Q: What does HSE06 on r²SCAN geometries give for an O atom (bonded to 3 In and 1 Zn; 2.80 Å from the defect) at an O vacancy holding two H (charge 0; as two H on metals; the missing O was bonded to 2 In, 1 Ga and 1 Zn; nearest metals Ga at 2.1 Å, In at 2.2 Å, Zn at 2.3 Å, In at 2.5 Å and Zn at 3.2 Å) in InGaZnO4 in the amorphous state (remark: such values missed their lab check; a learned potential made the glass)?
A: The C_Q(¹⁷O) is -1.32 MHz.